Simulation summary

compound & space group & case & theory & result & experiment \\
\hline
AgAlCoCu & Pmmm & - & SCAN & calculated band gap 0.00 eV & - \\
NbRu3TiW & P4mm & - & PET-MAD-S 1.6 (machine-learned potential) & elastic constant C44 38.66 GPa; Poisson's ratio (Hill average) 0.377; longitudinal speed of sound in a polycrystal 4.832 km/s; transverse speed of sound in a polycrystal 2.150 km/s; elastic Debye temperature 292.4 K & - \\
Sc2Pt11AuIn2 & I4/mmm & - & PBEsol & energy of formation -0.71 eV/atom & - \\
CoMn & Pm-3m & - & r2SCAN & density of states within about 0.2 eV of the Fermi level 0.772 states/eV per atom; mean Fermi velocity 3.601 10⁵ m/s; spin polarisation near the Fermi level 81.70 %; largest spin moment on one atom 3.095 μB & - \\
BiNbO6Sn2 & R3 & - & r2SCAN+rVV10 & energy of formation -1.85 eV/atom & - \\
CrFe3Te4 & P-43m & - & MACE-MPA-0 (machine-learned potential) & shear modulus (Hill average) 13.07 GPa; Young's modulus (Hill average) 27.67 GPa; elastic constant C11 20.37 GPa; elastic constant C12 5.48 GPa; elastic constant C44 19.05 GPa; Poisson's ratio (Hill average) 0.058 & - \\
SnGeS4 & P-42c & on the lattice of SnGeSe4 & TASK & hole mass (harmonic mean over directions) 2.998 m_e & - \\
ordered Sr0.25Ca0.75Po & Pm-3m & - & vdW-DF-C09 & mean electron mass 0.30 m_e & - \\
Ge2O8SiTi & Pmmm & - & rigid-ion Morse (force field) & shear modulus (Hill average) 147.7 GPa; Young's modulus (Hill average) 375.7 GPa; Poisson's ratio (Hill average) 0.272; longitudinal speed of sound in a polycrystal 9.571 km/s; transverse speed of sound in a polycrystal 5.356 km/s; elastic Debye temperature 841.4 K & - \\
Ag7O12Pr & Im-3 & - & MS-PBEl & density of states within about 0.4 eV of the Fermi level 0.301 states/eV per atom & - \\
O2V & Fm-3m & on the lattice of WO2 & r2SCAN & elastic Debye temperature 638.9 K & unstrained O2V (semiconducting (low-temperature), P21/c): Debye temperature = 750 K (150 to 300 K, calorimetric, heat capacity) \\
CoCuSn6 & R-3 & - & r2SCAN & volume 23.1 Å³/atom & - \\
BiLaRb2S4 & P2/m & at 1 GPa & PET-OMat-S (machine-learned potential) & volume 29.5 Å³/atom & - \\
V7W5 & Cmmm & - & PET-OMat-S (machine-learned potential) & volume 14.6 Å³/atom & - \\
Cl4K2Pb & C2/m & on the lattice of Rb2PbCl4 & PBEsol & mean distance to the nearest neighbour 2.986 Å; mean distance from the K site to its 7 nearest neighbours 3.304 Å & - \\
monoclinic benzene (C6H6) & P21/c & - & r2SCAN+rVV10 & mean electron mass 1.50 m_e & - \\